DFT results

crystal; space group; system; functional; remark; result
MgAs3P; Pc; -; HSE06; -; "ω_max(Γ) of the simulation cell 394.6 cm^-1; alloy formation enthalpy from the P21/c parent compounds MgP4 and MgAs4 21.24 meV atom⁻¹"
zinc tin arsenide; P-4m2, tetragonal; at the lattice parameters of ZnSnP2; r2SCAN; -; "mean nearest-neighbor separation 2.406 Å; mean distance d_avg of the 4 nearest atoms from the As site 2.451 Å"
InSn; P-1, triclinic; -; r2SCAN; -; "electronic DOS in a window of about ±0.2 eV centered on the Fermi energy 0.466 states/eV per atom; ⟨vF⟩ 13.33 10⁵ m/s; intraband plasma frequency ωp (isotropic average) 10.25 eV; direction-averaged resistivity scaling figure of merit (ρ0λ) 7.127 10⁻¹⁶ Ω m²"
RbNaAg2Te2; P-3m1; -; PBEsol; -; bulk modulus 27 GPa
B4P2NSb; P-4m2, tetragonal; -; PET-OMat-S (machine-learned potential); without LO-TO splitting; maximum zone-center phonon frequency (no LO-TO splitting) 822 cm^-1
LaGaO2S; P4mm, tetragonal; -; HSE06+D3; -; "theoretical density 5.446 g/cm^3; mean nearest-neighbor separation 2.139 Å; lattice parameter a 3.840 Å; lattice parameter c 5.638 Å; mean distance d_avg of the 4 nearest atoms from the La site 2.392 Å"
LiO8; Cm, monoclinic; shear strain of +1.5% between the [010] and [100] directions; r2SCAN; -; "electronic DOS in a window of about ±0.2 eV centered on the Fermi energy 0.281 states/eV per atom; E(ε) − E(0) 0.074 meV atom⁻¹; stress in shear 0.477 GPa"
CaSn2S3; I4/mmm, tetragonal; -; r2SCAN; -; lowest q = 0 optical phonon frequency ν_opt (minus sign if imaginary) -79.58 cm^-1
GaAl2NP2; P3m1, trigonal; biaxial ε∥ = +1%, (0001) plane; PBEsol; without LO-TO splitting; maximum zone-center phonon frequency (no LO-TO splitting) 571 cm^-1
Mg3HgZn2S2Se4; P1, triclinic; -; LDA; doubtful; direction-averaged hole mass mh (harmonic mean) 0.357 mₑ
Na2ThP2; P-3m1, trigonal; [0001] axis strained uniaxially by +1.5%; RS-DDH; -; calculated lowest direct band-gap energy E_dir 2.333 eV
TaZn2Sb; I-4m2; -; PBEsol; -; cell volume per atom 16.7 Å^3/atom